PET-OMat-S (machine-learned potential) gives cubic MoNi₃ [Pm3̄n, No. 223] a ΔE_f of 0.0 eV atom⁻¹. DFT (PBEsol) predicts that palmierite-type Ba₃Nb₂O₈ (biaxial ε_∥ = -1.6%, (0001) plane) (remark: without LO-TO splitting) has an ω_max(Γ) of 850 1/cm. TM predicts that hexagonal YAu₅ [P6/mmm, No. 191] has a ΔE_f of -0.3 eV atom⁻¹. PET-MAD-S 1.6 (machine-learned potential) gives tetragonal ordered NbMo₂.₅W₀.₅ [I4/mmm, No. 139] a polycrystalline transverse sound velocity of 2.811 km/s and a Debye temperature derived from elastic moduli of 368.5 K. DFT-LDA gives tetragonal Cd₂SnSiAs₄ [I4̄2m, No. 121] (uniaxial strain ε = +2.4% along [100]) a cell volume per atom of 25 Å3/atom. BEEF-vdW gives orthorhombic Zr₅Mo [Cmmm, No. 65] a near-Fermi-level density of states (DOS, window half-width ≈ 0.2 eV) of 1.295 states/eV per atom. MN12-SX predicts that Si4C3Ge [I-42m] (-0.5% uniaxial strain along [110]) has a calculated minimum direct band gap of 0.998 eV. r2SCAN meta-GGA predicts that monoclinic Cs₂HfCl₄Br₂ [C2/m, No. 12] (remark: without LO-TO splitting) has an ω_max(Γ) of 307 1/cm. DD-r2SCANH predicts that tetragonal CuGaCl₄ [I4̄, No. 82] (biaxial ε_∥ = +1%, (001) plane) has a calculated band gap E_g of 5.6 eV. MN15-L predicts that SbP3 [R32] (on the lattice of AsP3) has a near-Fermi-level density of states (DOS, window half-width ≈ 0.2 eV) of 0.376 states/eV per atom and an average Fermi velocity of 4.154 10⁵ m/s. DFT (PBEsol) gives Au2AgAl [R-3m] a mean ρ_0 × λ over crystal directions of 13.52 10⁻¹⁶ Ω m², a bulk resistivity × MFP, basal plane of 13.10 10⁻¹⁶ Ω m², an out-of-plane (c-axis) ρλ product of 14.42 10⁻¹⁶ Ω m², a ν (Hill average) of 0.410, a longitudinal acoustic velocity (polycrystalline average) of 3.473 km/s and a polycrystalline transverse sound velocity of 1.357 km/s. DFT-LDA gives orthorhombic ordered PbSe₀.₅Te₀.₅ [Pmm2, No. 25] (uniaxial strain ε = +0.8% along [010]) a cell volume per atom of 30 Å3/atom.